Formula & System & Method & Remark & Result \\
\hline
amorphous InGaZnO4 of low density (4.75 g/cm³) & O atom (bonded to 1 In, 1 Ga and 2 Zn at 1.90 to 2.22 Å), defect-free, quenched sample 3 & r2SCAN with semicore states & such values missed their lab check; a learned potential made the glass & quadrupole coupling C_Q of ¹⁷O 1.99 MHz \\
reaction Sc(acac)3(g) + 3 [AlCl3]2(g) + 6 H2(g) → Al3Sc(s) + 3 Al(acac)Cl2(g) + 12 HCl(g) & acac: acetylacetonate & r2SCAN+rVV10//rev-vdW-DF2 & this method missed its lab check, putting depositions too far uphill & electronic reaction energy 13.91 eV; reaction free energy with each gas at 1 bar (200 °C) 10.29 eV; reaction free energy with each gas at 1 bar (300 °C) 9.55 eV; reaction free energy with each gas at 1 bar (400 °C) 8.82 eV \\